{"formula": "RuAuZn2", "sg": "Fm-3m", "case": "on the lattice of RuCuZn2", "xc": "hybrid DFT (HSE06)", "density of states within about 0.2 eV of the Fermi energy [states/eV per atom]": 0.272, "mean Fermi speed [10⁵ m/s]": 7.818}
{"formula": "CdK2SiTe4", "sg": "I-42m", "xc": "r2SCAN+D4", "calculated electronic band gap [eV]": 1.43}